Simulation summary

La₂Si₂O₇ in the amorphous state, one N2 molecule, at one cell's lowest site, centred 2.37 Å from the nearest atom of the undisturbed glass, closest contact N to O 2.40 Å; PBE0-D3(BJ) on r²SCAN+rVV10 geometries (remark: not checked against measurements; a learned potential made the glass); dissolution energy (referenced to the free gas, negative if favorable): 0.55 eV
NiSi in Pnma, no. 62, Nb_Si; optB86b-vdW on r²SCAN geometries (remark: not checked against measurements); Nb impurity formation energy, referenced to bulk Nb and bulk Si: 1.82 eV
AuAl₂ in Fm3̄m, no. 225, Zn_Al, rich limits set by the pure elements or spontaneous vacancies, ignoring other compounds; DFT-r2SCAN (remark: not checked against measurements); Zn impurity formation energy in the Au-rich limit, referenced to bulk Zn: -0.20 eV; Zn impurity formation energy in the Al-rich limit, referenced to bulk Zn: 0.53 eV
an extra Ru atom in amorphous ZrSiO4, charge +2, Fermi level at mid-gap, mean over cells' lowest sites; HSE06 on r²SCAN geometries (remark: not checked against measurements; a learned potential made the glass); solution energy (atomic Ru reference): -3.48 eV
Pd₂Si in P6̄2m, no. 189, Cr_Si, the lowest of the inequivalent sites, rich limits set by the pure elements or spontaneous vacancies, ignoring other compounds; optB86b-vdW on r²SCAN geometries (remark: not checked against measurements); Cr impurity formation energy in the Pd-rich limit, referenced to bulk Cr: 0.51 eV; Cr impurity formation energy in the Si-rich limit, referenced to bulk Cr: 2.54 eV
Ir interstitial in a-La₂Hf₂O₇, charge +3, Fermi level at mid-gap, mean over cells' lowest sites; HSE06 on r²SCAN geometries (remark: not checked against measurements; a learned potential made the glass; the glass settled further in some cells); solution energy (atomic Ir reference): -3.05 eV
IrAl in Pm3̄m, no. 221, Fe_Al; optB86b-vdW on r²SCAN geometries (remark: not checked against measurements); Fe impurity formation energy, referenced to bulk Fe and bulk Al: 1.77 eV
RhAl in Pm3̄m, no. 221, Ni_Al, rich limits set by the pure elements or spontaneous vacancies, ignoring other compounds; PBEsol on r²SCAN geometries (remark: not checked against measurements); Ni impurity formation energy in the Rh-rich limit, referenced to bulk Ni: -0.47 eV; Ni impurity formation energy in the Al-rich limit, referenced to bulk Ni: 1.47 eV
IrO₂ in P4₂/mnm, no. 136, Co_O; RPBE on r²SCAN geometries (remark: not checked against measurements); solution energy of Co relative to bulk Co and O₂: 4.33 eV
Ta₂AlC in P6₃/mmc, no. 194, Y_Ta; DFT-r2SCAN (remark: not checked against measurements); Y impurity formation energy, referenced to bulk Y and bulk Ta: 0.82 eV
SnO₂ in the amorphous state, one triplet O2 molecule, at one cell's lowest site, centred 2.3 Å from the nearest atom of the undisturbed glass, closest contact O to O 2.39 Å; r²SCAN on r²SCAN+rVV10 geometries (remark: not checked against measurements; a learned potential made the glass; the search can miss sites where the gas takes an electron or reacts); dissolution energy (referenced to the free gas, negative if favorable): 1.00 eV
WC in P6̄m2, no. 187, Ir_C; PBEsol on r²SCAN geometries (remark: not checked against measurements); Ir impurity formation energy, referenced to bulk Ir and diamond: 8.18 eV
TaSi2 in P6222, Nb on Si's site; DFT-r2SCAN (remark: not checked against measurements); Nb impurity formation energy, referenced to bulk Nb and bulk Si: 2.04 eV
Ti₂CN in I4₁/amd, no. 141, bound Cl–vacancy pair, with the vacancy on the N site,, Cl next to 6 Ti and 8 C and 4 N, including the vacancy's formation, Cl taken from HCl with release of H2, removed N referred to the pure element; RPBE on rescaled r²SCAN geometries (remark: not checked against measurements); dissolution energy neglecting zero-point vibrations: 4.04 eV; zero-point-corrected dissolution energy (zero-point term from r²SCAN): 4.06 eV
interstitial Rh in a-SiOₓ with stoichiometry parameter x = 1.75, charge 0, mean over cells' lowest sites; HSE06 on r²SCAN geometries (remark: not checked against measurements; the glass is a bond-switching model); solution energy (atomic Rh reference): -2.23 eV
Nb₂O₅ in the amorphous state, one triplet O2 molecule, at one cell's lowest site, centred 2.68 Å from the nearest atom of the undisturbed glass, closest contact O to O 2.68 Å; rev-vdW-DF2 on r²SCAN+rVV10 geometries (remark: not checked against measurements; a learned potential made the glass; the search can miss sites where the gas takes an electron or reacts); dissolution energy (referenced to the free gas, negative if favorable): 0.04 eV